Task: estimate the DFT (PBEsol) result for LaHf₂NbN₄ (#166).
Answer: shear modulus 152 GPa and Young's modulus E 376 GPa

Q: What does r2SCAN+rVV10 give for ErNb4Se8 (P-6m2)?
A: The shear modulus is 35 GPa and the Young's modulus E is 90 GPa.

Q: What does r2SCAN+U+rVV10 give for Fe₉O₁₀ (#2)?
A: The shear modulus is 52 GPa and the Young's modulus E is 140 GPa.

Task: estimate the r2SCAN meta-GGA result for HfFe₆Sn₆ (#191).
Answer: shear modulus 65 GPa and Young's modulus E 164 GPa

Task: estimate the r2SCAN meta-GGA result for Ir5B2P (I4/mcm).
Answer: shear modulus 133 GPa and Young's modulus E 348 GPa

Task: estimate the r2SCAN meta-GGA result for ordered TiGe₀.₂₅Si₁.₇₅ (#24).
Answer: shear modulus 118 GPa and Young's modulus E 279 GPa

Task: estimate the r2SCAN+rVV10 result for ordered Sn₀.₅Ge₀.₅As (#12).
Answer: shear modulus 23 GPa and Young's modulus E 57 GPa

Task: estimate the r2SCAN meta-GGA result for Ag₃Fe₃Ga₂Se₈ (#81).
Answer: shear modulus 17 GPa and Young's modulus E 46 GPa